Computed values

Compound  Symmetry  Theory  Tr(κ_L)/3 at 300 K [W/(m·K)]  300 K lattice thermal conductivity (LTC) transverse to the c axis [W/(m·K)]  κ_L along the c axis at 300 K [W/(m·K)]  Tr(κ_L)/3 at 300 K with zero isotopic mass variance [W/(m·K)]
lithium indate  P3m1  r²SCAN  7.784  8.209  6.935  7.807